Computed values

* ZrTeS$_4$ (P2/m): r2SCAN+D3(BJ) (remark: doubtful) average electron effective mass 0.29 m0
* Cs$_3$RbCd$_2$Sn$_2$Te$_8$ (P222): r²SCAN average electron effective mass 0.41 m0
* InGeTe$_3$ (P$\bar{3}$1m), ultrathin sheet, layer number N = 1: HSE06+D3(BJ) average electron effective mass 0.41 m0
* AlInGa4Te3S3 (Cm, No. 8): r2SCAN+D3(BJ) average electron effective mass 0.33 m0
* Tl$_4$NiPtBr$_8$ (I4/mmm): GGA-PBEsol average electron effective mass 0.79 m0
* Li$_2$B$_2$SeS$_3$ (C2): r²SCAN average electron effective mass 0.42 m0
* indium(II) telluride (InTe) (R$\bar{3}$m): HSE06+D3 average electron effective mass 0.10 m0 [expt.: InTe (tetragonal, I4/mcm): electron mass = 0.09 m_e]
* Mo2SSeTe2 (Cm), 2D slab, N = 2 layers: r2SCAN+D3(BJ) average electron effective mass 0.61 m0
* Mo$_2$SSe$_2$Te (Cm), ultrathin sheet, layer number N = 1: HISS average electron effective mass 0.56 m0
* Sr2Pb4TeSe5 (C2/m): HISS average electron effective mass 0.22 m0
* Sn2SeSO10 (C2): GGA-PBEsol average electron effective mass 0.53 m0
* ZrSn$_2$S$_6$ (P$\bar{3}$1m): mTASK average electron effective mass 0.56 m0
* ZnVO$_3$ (P$\bar{1}$): MS1 (remark: doubtful) average electron effective mass 3.99 m0
* Rb$_2$K$_2$Zn$_2$SiGe (Amm2): GGA-PBEsol average electron effective mass 0.49 m0
* MoSSe (R3m), sheet, 2 layers: r2SCAN+D3(BJ) average electron effective mass 0.48 m0
* Li$_3$PTe$_2$Se$_2$ (Pc): r²SCAN (remark: doubtful) average electron effective mass 0.69 m0